Computed values

La6CoRh2Pd in R3 / r2SCAN / elastic constant (C11) 58.1 GPa / elastic constant (C12) 34.5 GPa / elastic constant (C13) 31.2 GPa / elastic constant (C33) 67.4 GPa / elastic constant (C44) 13.8 GPa / elastic constant (C14) -0.1 GPa
Pt4InP in P4/mmm / r2SCAN / elastic constant (C11) 249 GPa / elastic constant (C12) 211 GPa / elastic constant (C13) 120 GPa / elastic constant (C33) 240 GPa / elastic constant (C44) 34.0 GPa / elastic constant (C66) 149 GPa
MoPd₂ in Immm / r2SCAN / elastic constant (C44) 144 GPa / elastic constant (C55) 66.0 GPa / elastic constant (C66) 137 GPa
Tm₅Re₂O₁₂ in C2/m / r2SCAN / elastic constant (C11) 337 GPa / elastic constant (C12) 111 GPa / elastic constant (C13) 137 GPa / elastic constant (C22) 369 GPa / elastic constant (C23) 91.2 GPa / elastic constant (C33) 329 GPa
CsGe in I41/acd / r2SCAN / elastic constant (C11) 23.8 GPa / elastic constant (C12) 10.8 GPa / elastic constant (C13) 9.7 GPa / elastic constant (C33) 26.2 GPa / elastic constant (C44) 8.4 GPa / elastic constant (C66) 9.4 GPa
Mg₂O(SO₄) in C2/m / r2SCAN / elastic constant (C44) 36.2 GPa / elastic constant (C55) 23.3 GPa / elastic constant (C66) 43.7 GPa / elastic constant (C15) 10.9 GPa / elastic constant (C25) 28.5 GPa / elastic constant (C35) 34.9 GPa
Co2Rh5Pt5 in C2/m / r2SCAN / elastic constant (C46) 1.3 GPa
Y₂OsB₆ in Pbam / r2SCAN / elastic constant (C44) 196 GPa / elastic constant (C55) 201 GPa / elastic constant (C66) 217 GPa
TlAuCl₃ in C2/m / r2SCAN+rVV10 / elastic constant (C44) 3.2 GPa / elastic constant (C55) 11.4 GPa / elastic constant (C66) 1.5 GPa / elastic constant (C15) 7.9 GPa / elastic constant (C25) 2.5 GPa / elastic constant (C35) -5.4 GPa
Ni₅ZnSe in P4/mmm / r2SCAN / elastic constant (C11) 242 GPa / elastic constant (C12) 132 GPa / elastic constant (C13) 149 GPa / elastic constant (C33) 215 GPa / elastic constant (C44) 93.0 GPa / elastic constant (C66) 99.3 GPa
TiSi in Cmcm / r2SCAN / elastic constant (C11) 227 GPa / elastic constant (C12) 69.6 GPa / elastic constant (C13) 122 GPa / elastic constant (C22) 366 GPa / elastic constant (C23) 67.0 GPa / elastic constant (C33) 293 GPa
Nd₂Mn₃Sb₄S₁₂ in P1̄ / r2SCAN / elastic constant (C44) 28.0 GPa / elastic constant (C55) 23.5 GPa / elastic constant (C66) 26.9 GPa / elastic constant (C14) 0.7 GPa / elastic constant (C15) -14.0 GPa / elastic constant (C16) -2.4 GPa